Calculations on a neutral Zr vacancy in LaZrGe (P4/nmm) (24-atom cell, from the pure elements) with r2SCAN yield a ΔE$_{f}$ of 1.63 eV.
Calculations on a neutral Mg vacancy in MgSc3N (Pm-3m) (35-atom cell, from the pure elements) with HSE06 (remark: doubtful: it includes the strain energy of another functional's geometry) yield a ΔE$_{f}$ of 2.71 eV.
Calculations on a neutral hafnium-on-titanium antisite defect (Hf$_\text{Ti}$) in HfTi$_{2}$Zn$_{3}$ (#123) (24-atom supercell, elemental reference states) with PET-OMat-S (machine-learned potential) yield a ΔE$_{f}$ of 0.06 eV.
Calculations on a neutral In-on-Ti antisite in Ti2In2N (R-3m) (35-atom cell, from the pure elements) with r2SCAN yield a ΔE$_{f}$ of 3.34 eV.
Calculations on a neutral magnesium-site vacancy (V$_\text{Mg}$) (12-fold site) in CaMg$_{6}$Cu$_{6}$ (#191) (39-atom supercell, elemental reference states) with HSE06 (remark: doubtful: it includes the strain energy of another functional's geometry) yield a ΔE$_{f}$ of -0.13 eV.
With PBEsol, we obtain for a neutral tellurium-on-selenium antisite defect (Te$_\text{Se}$) (site 2 of 3) in Zn$_{5}$SSe$_{3}$Te (#8) (30-atom supercell, elemental reference states) a ΔE$_{f}$ of 0.69 eV.
With PET-OMat-S (machine-learned potential), we obtain for a neutral sodium-site vacancy (V$_\text{Na}$) (site 1 of 2) in Na$_{2}$PbMnCl$_{6}$ (#146) (30-atom supercell, elemental reference states) a ΔE$_{f}$ of 3.20 eV.
With HSE06, we obtain for a neutral Sr vacancy in SrPt3P (C2/m) (30-atom cell, from the pure elements) (remark: doubtful: it includes the strain energy of another functional's geometry) a ΔE$_{f}$ of 3.79 eV.
Calculations on a neutral Ca vacancy (site 2 of 2) in SrCa4S5 (C2/m) (30-atom cell, from the pure elements) with r2SCAN yield a ΔE$_{f}$ of 8.15 eV.
Calculations on a neutral silicon-site vacancy (V$_\text{Si}$) (site 9 of 15) in ordered Sn$_{0.0625}$Si$_{0.9375}$ (#156) (64-atom supercell, Si-rich conditions) with TM (remark: doubtful: it includes the strain energy of another functional's geometry) yield a ΔE$_{f}$ of 3.23 eV.
Calculations on a neutral Ta vacancy in TaNbRu6 (I4/mmm) (32-atom cell, from the pure elements) with SevenNet-0 (machine-learned potential) yield a ΔE$_{f}$ of 3.72 eV.
With r2SCAN, we obtain for a neutral tungsten self-interstitial (W$_\text{i}$) in Li$_{2}$WF$_{6}$ (#162) (27-atom supercell, elemental reference states) a ΔE$_{f}$ of 2.50 eV.
Calculations on a neutral antimony-on-aluminum antisite defect (Sb$_\text{Al}$) (next to 2 As and 2 Sb) in Al$_{3}$AsSb$_{2}$ (#119) (54-atom supercell, elemental reference states) with mBEEF (remark: doubtful: it includes the strain energy of another functional's geometry) yield a ΔE$_{f}$ of 2.14 eV.
With r2SCAN, we obtain for a neutral cobalt-site vacancy (V$_\text{Co}$) in MgCoB (#129) (24-atom supercell, elemental reference states) a ΔE$_{f}$ of 2.53 eV.
With MACE-MPA-0 (machine-learned potential), we obtain for a neutral Pt vacancy in La2YPt2 (P4/mbm) (30-atom cell, from the pure elements) a ΔE$_{f}$ of 2.79 eV.
With PET-OMAD-S (machine-learned potential), we obtain for a neutral platinum-on-ruthenium antisite defect (Pt$_\text{Ru}$) (site 2 of 4) in Ti$_{2}$Ru$_{4}$PtAl$_{3}$ (#160) (30-atom supercell, elemental reference states) a ΔE$_{f}$ of -0.78 eV.
Calculations on a neutral H interstitial in Ti2PBi (P63/mmc) (32-atom cell, from the pure elements) with SevenNet-0 (machine-learned potential) yield a ΔE$_{f}$ of -0.32 eV.
With LDA, we obtain for a neutral silver-site vacancy (V$_\text{Ag}$) (next to 6 Ag and 6 Cu) in Ag$_{6}$Cu$_{5}$Al (#38) (36-atom supercell, elemental reference states) (remark: doubtful: it includes the strain energy of another functional's geometry) a ΔE$_{f}$ of 1.36 eV.
Calculations on a neutral sulfur-on-selenium antisite defect (S$_\text{Se}$) (next to 3 Cd and 1 Zn) in Cd$_{3}$Zn$_{5}$S$_{5}$Se$_{3}$ (#1) (32-atom supercell, elemental reference states) with PBEsol yield a ΔE$_{f}$ of -0.33 eV.
Calculations on a neutral Sn vacancy (4-fold site) in Ca2Pt4ZnSn3 (P-4m2) (30-atom cell, from the pure elements) with SG4 (remark: doubtful: it includes the strain energy of another functional's geometry) yield a ΔE$_{f}$ of 2.30 eV.
Calculations on a neutral B vacancy in Be4B (P4/nmm) (40-atom cell, B-rich) with r2SCAN yield a ΔE$_{f}$ of 2.38 eV.
Calculations on a neutral W vacancy (next to 6 Se) in TaWSSe3 (P3m1) (36-atom cell, from the pure elements) with rVV10 yield a ΔE$_{f}$ of 4.22 eV.
With LDA, we obtain for a neutral indium-site vacancy (V$_\text{In}$) (site 2 of 7) in In$_{7}$GaSe$_{4}$S$_{4}$ (#1) (32-atom supercell, elemental reference states) (remark: doubtful: it includes the strain energy of another functional's geometry) a ΔE$_{f}$ of 2.62 eV.
With r2SCAN+SOC, we obtain for a neutral gold-site vacancy (V$_\text{Au}$) in Ca$_{2}$AuAg (#225) (32-atom supercell, elemental reference states) a ΔE$_{f}$ of 1.84 eV.